| formula | case | theory | remark | total energy minus that of the AbBcA BaCcB-stacked structure [meV per unit cell] |
|---|---|---|---|---|
| bilayer of α-In2Se3 (fourfold side up) on α-In2Se3 (fourfold side down) in AbBcA AcBbA stacking | anion sites in capitals, lowest plane first, at a biaxial strain of +1% | HSE06-D3(BJ) on r2SCAN+rVV10 geometries | not checked against measurements; sensitive to the layer spacing, which this method didn't relax | 168.97 |